When the gas-phase dissociative ionization e⁻ + W(O)Me → WO + CH3⁺ + 2 e⁻ is calculated with r2SCAN-D4//ωB97X-D3(BJ) (remark: not checked against measurements; a ground state's spin is unsure), the 0 K thermochemical threshold energy is 13.15 eV. We ran transition-state theory on HSE06-D3(BJ)//r2SCAN+rVV10 on butylsilane adsorbed on amorphous Si3N4 with 4.3×10¹⁴ cm⁻² NH2 and 4.3×10¹⁴ cm⁻² NH (at a gas pressure of 10 Pa, in a 1.16 nm² simulation cell) (remark: not checked against measurements; one patch of a glass that a learned potential made; the slab has a lower form) and found that its log10 of the equilibrium fractional coverage of the molecular (non-dissociated) precursor state at 250 °C, ignoring its reactions is -6.2. When an ordered monolayer of the carboxylic acid C13H26O2 (R-COOH → RCOO* + H*, R = dodecyl, H* on a surface anion) on bare (101) surface of anatase TiO2 (packing density 3.45 molecules/nm², 2 per supercell) is calculated with r2SCAN+rVV10 on rev-vdW-DF2 geometries (remark: this kind of calculation missed its lab check; such changes were mostly too negative), the ΔWF upon coating (vacuum-level offset, band bending not included) is -1.13 eV. When TiI4 + BCl3 → TiClI3 + BCl2I (gas-phase ligand exchange) is calculated with r2SCAN-D4//ωB97X-D3(BJ) (remark: not checked against measurements), the enthalpy of reaction at 298 K is 17.1 kJ/mol. When the model's 8 Zr atoms bonded to six O in the monoclinic ZrO2(010) in a stack of monoclinic ZrO2(010) between TiN(001) electrodes is calculated with PBEsol on r2SCAN geometries (remark: atoms' shifts narrowly missed their lab check; one small model of the interface; the stack has a lower, rebuilt form; the stack's own moments are left out; the shift's zero is unsure by a few tenths of an eV), the average initial-state Zr 3d core-level shift relative to the mean binding energy 3–5.5 Å from the metal in monoclinic ZrO2(010) is 0.02 eV, the lowest zirconium 3d binding-energy shift excluding final-state screening, referred to the average photoemission line in monoclinic-phase ZrO2(010) between 3 and 5.5 Å from the metal is -0.40 eV and the highest Zr 3d binding energy shift excluding final-state effects, measured from the average line 3 to 5.5 Å away from the metal in monoclinic ZrO2(010) is 0.43 eV. When adsorbed MoN(CO) on Mo(110) is calculated with RPBE//rev-vdW-DF2 (remark: the same calculation in rev-vdW-DF2 missed its lab check), the formation energy with Mo(s), CH4(g), H2O(g), NH3(g) and H2(g) as reference species is 1.08 eV. When gaseous Ru(CO)3(NH3) (name: amminetricarbonylruthenium) is calculated with binary-encounter-Bethe (BEB) theory on Hartree-Fock orbitals with an ωB97M-V threshold (remark: not checked against measurements; Hartree-Fock's electronic state may differ from DFT's), the total electron ionization cross section at 8 eV is 0.243 Å², the total electron ionization cross section at 10 eV is 1.05 Å², the total electron ionization cross section at 12 eV is 2.06 Å², the total electron ionization cross section at 15 eV is 3.41 Å², the total electron ionization cross section at 20 eV is 6.06 Å² and the total electron ionization cross section at 30 eV is 11.1 Å². We ran B2GP-PLYP-D3(BJ)//ωB97X-D3(BJ) on the splitting of a free GeCl3(NH2) molecule into neutral GeCl2(NH2) and Cl fragments (remark: not checked against measurements) and found that its ΔE_diss(0 K) is 3.84 eV. When an Al atom (bonded to 5 O at 1.75 to 2.06 Å; 4.5 Å into the amorphous Al2SiO5 from the interface at the Ga face (0001) of GaN) in a stack of Al2SiO5 on GaN(0001) is calculated with HSE06 ΔSCF (remark: atoms' shifts narrowly missed their lab check; one small model of the interface; the frozen core made Al's shifts 12% off in test molecules), the Al 2p binding energy shift relative to the average inside the amorphous Al2SiO5 is 0.34 eV. We ran HSE06 on r2SCAN geometries on an O atom (of a hydroxyl; neighbours Ga at 1.96 Å (which has 4 O), Zn at 1.99 Å (4 O), Zn at 2.14 Å (4 O); H at 1.017 Å; 1.02 Å from the defect) at interstitial H (charge -1; as a hydroxyl; nearest metals Ga at 2.4 Å, Zn at 2.5 Å, Zn at 2.5 Å, Zn at 2.7 Å and Ga at 2.7 Å) in amorphous oxide with a metal composition of In:Ga:Zn = 1:3:2 (remark: such values missed their lab check; a learned potential made the glass; metals trap two of the electrons, and in HSE06 such forms are almost never as stable as charge +1; includes a lasting rearrangement of the glass; the sign means little, as η is near 1) and found that its ¹⁷O quadrupolar coupling constant C_Q is 3.53 MHz and its asymmetry parameter of the nuclear quadrupole interaction is 0.94. When hexagonal Ni2CaSi (P63/mmc, no. 194) (structure optimized with r2SCAN) is calculated with HSE06, the ⟨v_F⟩ is 7.98 ×10⁵ m/s. We ran LAK on r2SCAN geometries on a Zn atom (bonded to 4 O at 1.91 to 2.08 Å) in amorphous oxide with a metal composition of In:Ga:Zn = 4:2:3 (defect-free, melt-quenched sample 5) (remark: such values missed their lab check; a learned potential made the glass) and found that its electric quadrupole interaction constant C_Q(⁶⁷Zn) is -19.5 MHz. When Bi on W's site in amorphous W2N (mean over sites) is calculated with r2SCAN (remark: not checked against measurements; a learned potential made the glass; sites were chosen for an easy hop of the host's atom), the impurity–vacancy binding energy with a neighboring V_W (positive values mean attraction) is 1.10 eV. When the dissociation step *CHCHO → *HCO + *CH on the (111) facet of Ni is calculated with rev-vdW-DF2 (remark: not checked against measurements), the reaction energy for separately adsorbed reactants and products is 0.09 eV. We ran r2SCAN-D4//ωB97X-D3(BJ) on the splitting of a free TiHF3 molecule into neutral TiF3 and H fragments (remark: not checked against measurements) and found that its ΔE_diss(0 K) is 2.52 eV. We ran HSE06 (relaxed in HSE06) on Cl occupying the oxygen site in a-InGaZnO4 (threefold O site in the pristine host, with Zn at 1.96 Å and In at 2.03 and 2.08 Å) (remark: a learned potential made the glass; not checked against measurements; one site in one model) and found that its incorporation energy of ½Cl2 into the O vacancy (initial charge 0, final charge +1, Fermi energy at the CBM, negative if exothermic) is -1.59 eV and its incorporation energy of ½Cl2 into the O vacancy (initial charge +2, final charge +1, Fermi energy at the CBM, negative if exothermic) is -1.78 eV. When the isolated neutral Rb–Sr diatomic system (lowest electronic state found, relative to the separated-atom limit) is calculated with scalar-relativistic CCSD(T) (remark: not checked against measurements), the interatomic potential energy U(r) at r = 1.5 Å is 38.34 eV, the interatomic potential energy U(r) at r = 1.6 Å is 28.23 eV, the interatomic potential energy U(r) at r = 1.8 Å is 15.80 eV, the interatomic potential energy U(r) at r = 2 Å is 9.142 eV, the interatomic potential energy U(r) at r = 2.2 Å is 5.592 eV and the interatomic potential energy U(r) at r = 2.4 Å is 3.666 eV. When [WOF6]²⁻(aq) + HF(aq) ⇌ [WF7(OH)]²⁻(aq) is calculated with LC-ωPBE-D3(BJ)/SMD//B3LYP-D4 with no outer waters (remark: not checked against measurements, and ωB97M-V/SMD's mean absolute error on binding constants is 8.1 log units), the log K value for the reaction at 25 °C is -17.0. We ran PW6B95-D3(BJ)//ωB97X-D3(BJ) on the gas-phase protolysis MoCp(CO)2(NO) + HCOOH → Mo(HCOO)(CO)2(NO) + CpH (remark: the same calculation in ωB97M-V missed its lab check on transition metals' reaction enthalpies) and found that its enthalpy of reaction at 298 K is 97.7 kJ/mol. When amorphous Ru50Ta50 with one Ru atom replaced by Mg (average over sites) is calculated with PBEsol on r2SCAN geometries (remark: not checked against measurements; a learned potential made the glass; only 2 sites gave a value), the ΔE_sub, reference: bulk Mg, bulk Ru is 1.07 eV. When the gas-phase dissociative ionization e⁻ + BHFCl → BHCl⁺ + F + 2 e⁻ is calculated with B2GP-PLYP-D3(BJ)//ωB97X-D3(BJ) (remark: not checked against measurements), the 0 K thermochemical threshold energy is 14.69 eV. We ran r2SCAN+rVV10 on the reaction aniline → C6H6N(CH3)* + H* (in which the surface's O-C bond parts, with what it took from the surface in brackets) on OCH3-functionalized α-cristobalite SiO2(101) (4.9 groups nm⁻²) (surface cell area 1.63 nm²) (remark: a product has no bond to the surface, and might desorb) and found that its length of the H-O bond created by the reaction, measured in the product is 0.98 Å and its length of the N-C bond created by the reaction, measured in the product is 1.46 Å. We ran RPBE//rev-vdW-DF2 on the (103) surface plane of tetragonal VAl3 (vanadium trialuminide) (I4/mmm, no. 139) (outer planes as cut: V/Al/Al/Al at depths of 0.0/0.6/1.1/1.7 Å, axes: 3.8 × 3.8 × 8.3 Å) (remark: not checked against measurements) and found that its γ_surf (at mid-range chemical potentials) is 2.3 J/m2. We ran PBEsol on r2SCAN geometries on the model's 35 Si atoms bonded to four O in the amorphous SiO2 in a stack of sandwich of non-crystalline SiO2 between ruthenium (0001) slabs enriched in oxygen by 1.1 atoms per nm² (remark: atoms' shifts narrowly missed their lab check; one small model of the interface; the shift's zero is unsure by a few tenths of an eV; the frozen core made Si's shifts 12% too large in test molecules) and found that its average initial-state Si 2p chemical shift referenced to the mean peak position in amorphous SiO2 between 3 and 5.5 Å from the metal is -0.13 eV, its minimum initial-state Si 2p core-level shift relative to the mean line in amorphous SiO2 3 to 5.5 Å from the metal is -0.59 eV and its maximum Si 2p initial-state CLS with respect to the average line position 3–5.5 Å from the metal in a-SiO2 is 0.41 eV. When monoclinic Mo3Al8 (C2/m, no. 12) is calculated with r2SCAN+SOC + Boltzmann transport (remark: the same calculation in r2SCAN missed its lab check; it has a gap in HSE06, so may be no metal), the phonon-limited resistivity at 673 K, xx component, along a is 292 μΩ-cm, the intrinsic (phonon) resistivity ρ_yy along b at 673 K is 665 μΩ-cm, the zz component of the phonon-limited resistivity tensor at 673 K is 301 μΩ-cm, the electron–phonon-limited resistivity ρ_xz(673 K) is -75.9 μΩ-cm and the phonon-limited electrical resistivity at 673 K, averaged over directions is 344 μΩ-cm. We ran r2SCAN+rVV10 with PBEsol's Born charges and ε∞ on Zr-substituted perovskite SrTiO3 (1 Zr on Ti sites per 4 formula units) (-1% biaxially strained (001) layer, P1 symmetry, pseudocubic setting with a ≤ b, single domain, fixed cell at 0 K) (remark: this method missed its lab check; for one orientation of the dopants; the cell is polar, so this may be a frozen ferroelectric's response; omits the quantum motion that keeps real SrTiO3 non-polar) and found that its cross-plane relative permittivity ε_r from the D–E chord between ±1 MV/cm is 42.9, its out-of-plane induced polarization at 1 MV/cm (stiffer sense) is 3.50 μC/cm2 and its energy stored per unit volume at a through-thickness field of 1 MV/cm of the stiffer polarity is 1.73 J/cm³. We ran LC-ωPBE-D3(BJ)/SMD//B3LYP-D4 with no outer waters on the formation of the neutral complex [Co(CO3)(H2O)4] from [Co(H2O)6]²⁺ and CO3²⁻ with release of 2 H2O in aqueous solution (ligand, in any protonation state: carbonate) (remark: the same calculation in ωB97M-V/SMD missed its lab check; the method's mean absolute error on like measurements is 8.8 log units) and found that its lg K for complex formation at 25 °C is 16.8. When a substitutional C impurity at the Ge site in tetragonal ordered Ge0.25Si0.75 (P-4m2, no. 115) (alloy with an ordered atomic arrangement) is calculated with HSE06 (remark: this method missed its lab check), the only stable charge state q is 0.00 e. When adsorbed CH3I on Rh(111) is calculated with detailed balance with unit sticking on r2SCAN+rVV10//rev-vdW-DF2 (remark: the same calculation in rev-vdW-DF2 missed its lab check on binding energies; the slab's lower magnetic state isn't used), the log₁₀ of the desorption rate coefficient in s⁻¹ at 200 °C is 0.7, the log₁₀ of the desorption rate coefficient in s⁻¹ at 300 °C is 3.2 and the log₁₀ of the desorption rate coefficient in s⁻¹ at 400 °C is 4.9. We ran PBEsol + transition-state theory with r2SCAN vibrations on the Zr3Al(100) surface Al vacancy (L12, Al/Zr-terminated) (lowest-energy surface reconstruction found within the (1×1) cell) (remark: the same calculation in r2SCAN missed its lab check on pure metals' adatoms) and found that its base-10 logarithm of the defect diffusion coefficient (cm²/s) at 300 °C is -14.5, its common logarithm of the surface mass-transport product δD (cm³/s) in stoichiometric material at 100 °C is -44.6, its common logarithm of the surface mass-transport product δD (cm³/s) in stoichiometric material at 300 °C is -32.1 and its common logarithm of the surface mass-transport product δD (cm³/s) in stoichiometric material at 400 °C is -28.6. We ran PBEsol on a W interstitial in 4H-silicon carbide (4H, neutral charge state) (remark: from a small supercell, whose images affect the defect strongly; the force constants are rough) and found that its on-site IFC of W (softest axis) is 26.4 eV/Å², its on-site IFC of W (intermediate axis) is 50.3 eV/Å² and its on-site force constant of W along the stiffest direction is 50.3 eV/Å². We ran HSE06 on near-interface Cu_Ga plus H in an a-Al2O3/a-InGaZnO4 stack (1.9 Å from interface 1 on the amorphous InGaZnO4 side) (remark: one site in one model; a metastable level; the glass itself may hold the carrier; includes a wider rearrangement of the stack; its depth differs with its charge; this method missed its lab check) and found that its thermodynamic transition level ε(+2/+1) relative to the valence band maximum of amorphous InGaZnO4 is 0.86 eV.